Within DFT-r2SCAN, C [Fd-3m] (in tension along [100], other stresses relaxed) is found to have a separation of the neighboring carbon atoms pulled apart most under tensile loading to 12.5% strain of 1.603 Å, a separation of the neighboring carbon atoms pulled apart most under tensile loading to 15% strain of 1.618 Å, a separation of the neighboring carbon atoms pulled apart most under tensile loading to 17.5% strain of 1.634 Å, a separation of the neighboring carbon atoms pulled apart most under tensile loading to 20% strain of 1.651 Å, a separation of the neighboring carbon atoms pulled apart most under tensile loading to 22.5% strain of 1.668 Å and a separation of the neighboring carbon atoms pulled apart most under tensile loading to 25% strain of 1.686 Å.